DFT results

Q: What does r²SCAN give for Au5Ba6Sb (Immm, no. 71)?
A: The first-neighbor distance r(Ba–Au) is 3.44 Å and the first-neighbor distance r(Ba–Sb) is 3.52 Å.

Task: estimate the r2SCAN+U result for VMg5O6 (C2/m, no. 12).
Answer: E(VB) − E(VB−1) in the spin channel of the valence-band maximum 0.00 eV

Task: estimate the r²SCAN result for titanite-type TaAlCaO5.
Answer: mean Ca Bader volume 12.5 Å3, mean Al Bader volume 3.5 Å3, mean Ta Bader volume 8.8 Å3 and mean O Bader volume 15.2 Å3

Task: estimate the r²SCAN result for Nb3Se5 (P1, no. 1).
Answer: formation energy -1.02 eV atom⁻¹

Task: estimate the r2SCAN with spin–orbit coupling result for NbKS3 (P21/m, no. 11).
Answer: energy separation of the spin-split valence bands 0.00 meV, valence-band linear Rashba/Dresselhaus spin-splitting coefficient 0.00 eV Å, energy separation of the spin-split conduction bands 0.00 meV and conduction-band spin-splitting coefficient α 0.00 eV Å

Q: What does r2SCAN shifted to the HSE06 gap give for CaScAlSiO6 (P21/c)?
A: The direct optical absorption onset E_onset at 1 μm⁻¹ is 7.04 eV, the calculated absorption onset energy minus bandgap is 0.09 eV, the direct optical absorption onset E_onset at 10 μm⁻¹ is 7.39 eV, the optical absorption coefficient for vertical transitions at a wavelength of 589 nm is 0.00 per μm and the theoretical maximum power conversion efficiency of a 0.5 μm thick solar cell from direct absorption is 0.0 %.

Task: estimate the r²SCAN result for Ag4Sc (I4/m, no. 87).
Answer: Re(ε) at 633 nm -5.0 and ε″(633 nm) 20

Task: estimate the r²SCAN result for ZrCu2Sr2Se5 (C2/m, no. 12).
Answer: hydrostatic pressure coefficient of the energy gap -40.7 meV/GPa, calculated dE_g/d ln V 2.09 eV, calculated direct-gap volume deformation potential aV 1.50 eV and bulk modulus B 51.3 GPa

Task: estimate the r²SCAN result for CuIr3La2As4 (P-4m2, no. 115).
Answer: CIELAB lightness 67, a* (CIELAB colour) 5, CIELAB b* (+ yellow, − blue) -3 and chroma (C*ab) 6

Task: estimate the r²SCAN result for ReTm2B6 (Pbam, no. 55).
Answer: absorption cross section per particle volume (C_abs/V) for a small sphere immersed in water, 400 to 700 nm 10 μm²/μm³ and absorption cross section per particle volume (C_abs/V) for a small sphere immersed in water, 700 to 1350 nm 5.9 μm²/μm³

Q: What does r²SCAN give for GaScSi (Cmcm, no. 63)?
A: The dNN(Si–Si) is 2.47 Å, the dNN(Ga–Ga) is 2.73 Å and the first-neighbor distance r(Sc–Si) is 2.75 Å.

Q: What does r2SCAN+rVV10 give for La4SiSeS2 (P2/m, no. 10)?
A: The imaginary part of the interband dielectric function at 3 eV is 5.6 and the imaginary part of the interband dielectric function at 5 eV is 6.1.

Q: What does r²SCAN give for Ni9Sc5Si7 (P-6, no. 174)?
A: The imaginary part of the interband dielectric function at 0.5 eV is 26, the imaginary part of the interband dielectric function at 0.75 eV is 33, the imaginary part of the interband dielectric function at 1 eV is 44, the imaginary part of the interband dielectric function at 1.25 eV is 41, the imaginary part of the interband dielectric function at 1.5 eV is 32 and the imaginary part of the interband dielectric function at 2 eV is 20.

Task: estimate the r²SCAN result for Ga5Pt2Ca (Immm, no. 71).
Answer: elastic stiffness C11 123 GPa, elastic stiffness C12 77.1 GPa, elastic stiffness C13 51.7 GPa, elastic stiffness C22 142 GPa, elastic stiffness C23 78.5 GPa and elastic stiffness C33 168 GPa

Q: What does r²SCAN give for Al3Ir2Ba (Cmcm, no. 63)?
A: The elastic stiffness C11 is 138 GPa, the elastic stiffness C12 is 92.7 GPa, the elastic stiffness C13 is 49.4 GPa, the elastic stiffness C22 is 167 GPa, the elastic stiffness C23 is 85.8 GPa and the elastic stiffness C33 is 273 GPa.

Q: What does r²SCAN give for CaRu4B4 (P42/n)?
A: The absorption cross section per particle volume (C_abs/V) for a small sphere immersed in water, 400 to 700 nm is 11 μm²/μm³ and the absorption cross section per particle volume (C_abs/V) for a small sphere immersed in water, 700 to 1350 nm is 5.0 μm²/μm³.

Task: estimate the r²SCAN result for Zn3AgY4 (R-3m, no. 166).
Answer: mean Bader effective charge QB of Y 1.52 e, mean Bader effective charge QB of Ag -1.64 e and mean Bader effective charge QB of Zn -1.47 e

Task: estimate the r²SCAN result for AgBiS2 (C2/c).
Answer: bismuth electric field gradient (Vzz) -21.6 ×10²¹ V/m², ηQ(Bi) 0.60, Bi quadrupolar coupling magnitude 221 MHz and highest ν_NQR(Bi) 35.7 MHz

Q: What does r²SCAN give for Nb3Ta2B6 (Cmmm, no. 65)?
A: The modulus of rigidity (G) is 220 GPa, the Young's modulus is 527 GPa, the Poisson's ratio (μ) is 0.20, the calculated density is 9.92 g cm⁻³, the bulk modulus B is 290 GPa and the universal elastic anisotropy index is 0.11.

Q: What does r2SCAN+rVV10 give for Ga2PtI4Cl4 (C2/m, no. 12)?
A: The number of electrons in occupied 5d states per Pt atom is 8.9, the mean energy of the filled platinum 5d states measured from the valence band edge is -1.77 eV, the number of electrons in occupied 4s states per Ga atom is 1.0, the mean energy of the filled gallium 4s states measured from the valence band edge is -7.92 eV, the number of electrons in occupied 4p states per Ga atom is 1.6 and the number of electrons in occupied 5p states per I atom is 5.0.

Task: estimate the r²SCAN result for CuV3Ta2 (P63/mmc, no. 194).
Answer: DOS(EF) (with SOC) 0.83 per eV per atom and cohesive energy Ec including the spin-orbit interaction 5.52 eV atom⁻¹

Q: What does r²SCAN give for SnRaTeO6 (P312, no. 149)?
A: The mean Ra Bader volume is 30.4 Å3, the mean Sn Bader volume is 10.2 Å3, the mean Te Bader volume is 8.7 Å3 and the mean O Bader volume is 16.3 Å3.

Q: What does r2SCAN+U give for Mn3Sr4O10 (Cmce, no. 64)?
A: The effective mass of electrons is 13.00 m₀.

Q: What does r2SCAN+rVV10 shifted to the HSE06 gap give for YPb2TlBr8 (P2/m, no. 10)?
A: The index of refraction at 589 nm for light polarized 20° from the c-axis is 2.13, the index of refraction at 21° to the a-axis for a wavelength of 589 nm is 2.14 and the b-axis refractive index at 589 nm is 2.18.

Task: estimate the r2SCAN+rVV10 result for SrGaBrCl2 (P21/m).
Answer: a-axis electron effective mass 0.74 m₀ and electron mass parallel to the b-axis 0.75 m₀

Q: What does r2SCAN+rVV10 give for ordered Cs0.75K0.25Te (Immm, no. 71)?
A: The effective mass of electrons is 0.39 m₀.

Q: What does r2SCAN+rVV10 give for GdLiRb2I6 (Fm-3m, no. 225)?
A: The E_above_hull is 41 meV per atom, the cohesive energy is 3.21 eV atom⁻¹, the calculated density is 4.39 g cm⁻³ and the DFT+SOC formation energy is -1.569 eV atom⁻¹.

Task: estimate the r²SCAN result for SnIn4MgS8 (R3m, no. 160).
Answer: number of electrons in occupied 5s states per In atom 0.9, EF-referenced center of mass of the occupied In 5s partial DOS -7.51 eV, number of electrons in occupied 5p states per In atom 1.5, number of electrons in occupied 5s states per Sn atom 1.9, EF-referenced center of mass of the occupied Sn 5s partial DOS -5.33 eV and number of electrons in occupied 5p states per Sn atom 1.6

Task: estimate the r2SCAN+rVV10 result for C6H4BrCu2N5 (Cc, no. 9).
Answer: elastic stiffness C44 6.8 GPa, elastic stiffness C55 21.8 GPa, elastic stiffness C66 12.4 GPa, elastic stiffness C15 -15.1 GPa, elastic stiffness C25 1.4 GPa and elastic stiffness C35 -14.2 GPa

Task: estimate the r²SCAN result for Zr2CrLaN4 (Cmcm, no. 63).
Answer: normalized volume derivative of the magnetic moment, (V/M)(dM/dV) 1.82 and bulk modulus B 195 GPa

Task: estimate the HSE06 result for salesite (CuIO4H).
Answer: calculated bandgap 4.10 eV

Task: estimate the r²SCAN result for Sr3ZnRhO6 (R-3c).
Answer: ρ × λ (worst axis) 170 ×10⁻¹⁶ Ω m² and spin polarisation of the current -100 %